When chalcopyrite BeSnAs<sub>2</sub> is calculated with AFQMC on cohesion (with the RPA's size correction), the atomisation energy per atom calculated with AFQMC is 3.483 eV atom⁻¹ and the correlation fraction of the cohesive energy (E<sub>coh</sub>^corr/E<sub>coh</sub>) is 48 %.
When tetragonal BaBe<sub>2</sub>N<sub>2</sub> in I4/mcm is calculated with AFQMC on cohesion (with the RPA's size correction), the atomisation energy per atom calculated with AFQMC is 4.87 eV atom⁻¹ and the correlation fraction of the cohesive energy (E<sub>coh</sub>^corr/E<sub>coh</sub>) is 36 %.
When triclinic CsHPO<sub>3</sub>F (cesium hydrogen monofluorophosphate) in P-1 is calculated with AFQMC on cohesion (with the RPA's size correction), the atomisation energy per atom calculated with AFQMC is 4.54 eV atom⁻¹ and the correlation fraction of the cohesive energy (E<sub>coh</sub>^corr/E<sub>coh</sub>) is 37 %.
When beta-potassium silanide is calculated with AFQMC on cohesion (with the RPA's size correction), the atomisation energy per atom calculated with AFQMC is 2.72 eV atom⁻¹ and the correlation fraction of the cohesive energy (E<sub>coh</sub>^corr/E<sub>coh</sub>) is 29 %.
When tetragonal Ag<sub>2</sub>InBSe<sub>4</sub> in I-4 is calculated with AFQMC on cohesion (with the RPA's size correction), the atomisation energy per atom calculated with AFQMC is 3.431 eV atom⁻¹ and the correlation fraction of the cohesive energy (E<sub>coh</sub>^corr/E<sub>coh</sub>) is 46 %.
When ZnIn2SnP4 in I-42m is calculated with AFQMC on cohesion (with the RPA's size correction), the atomisation energy per atom calculated with AFQMC is 3.302 eV atom⁻¹ and the correlation fraction of the cohesive energy (E<sub>coh</sub>^corr/E<sub>coh</sub>) is 50 %.
When beta-NaFeO2-type magnesium tin nitride is calculated with AFQMC on cohesion (with the RPA's size correction), the atomisation energy per atom calculated with AFQMC is 4.20 eV atom⁻¹ and the correlation fraction of the cohesive energy (E<sub>coh</sub>^corr/E<sub>coh</sub>) is 50.3 %.
We ran AFQMC on cohesion (with the RPA's size correction) on trigonal CaAg<sub>2</sub>S<sub>2</sub> in P-3m1 and found that its atomisation energy per atom calculated with AFQMC is 3.70 eV atom⁻¹ and its correlation fraction of the cohesive energy (E<sub>coh</sub>^corr/E<sub>coh</sub>) is 40 %.
We ran AFQMC on cohesion (with the RPA's size correction) on Sr2PtO3 in Immm and found that its atomisation energy per atom calculated with AFQMC is 5.17 eV atom⁻¹ and its correlation fraction of the cohesive energy (E<sub>coh</sub>^corr/E<sub>coh</sub>) is 42 %.
We ran AFQMC on cohesion (with the RPA's size correction) on hexagonal K<sub>2</sub>S<sub>2</sub> (potassium disulfide) in P-62m and found that its atomisation energy per atom calculated with AFQMC is 3.063 eV atom⁻¹ and its correlation fraction of the cohesive energy (E<sub>coh</sub>^corr/E<sub>coh</sub>) is 40 %.
We ran AFQMC on cohesion (with the RPA's size correction) on Mg2Ge2SbP3 in C2 and found that its atomisation energy per atom calculated with AFQMC is 3.37 eV atom⁻¹ and its correlation fraction of the cohesive energy (E<sub>coh</sub>^corr/E<sub>coh</sub>) is 48.9 %.
When Cs2SiCl6 in Fm-3m is calculated with AFQMC on cohesion (with the RPA's size correction), the atomisation energy per atom calculated with AFQMC is 3.47 eV atom⁻¹ and the correlation fraction of the cohesive energy (E<sub>coh</sub>^corr/E<sub>coh</sub>) is 34.4 %.